bare C54-TiSi2(001), HfCl4 adsorbed, 1.57 nm² cell by rev-vdW-DF2//r²SCAN+rVV10 (remark: not checked against measurements; the slab has a lower form) => molecular adsorption energy (negative if bound) -3.29 eV
bare TiN(100) slab, bis(ethylcyclopentadienyl)ruthenium adsorbed on a full inhibitor layer of butanethiol (bound by BuSH → C4H9S* + ½ H2; 5.6 per nm²), 1.78 nm² supercell by r²SCAN+rVV10 (remark: not checked against measurements; its electronic state is in doubt; the reference layer relaxed to a lower form) => molecular adsorption energy (negative if bound) -0.49 eV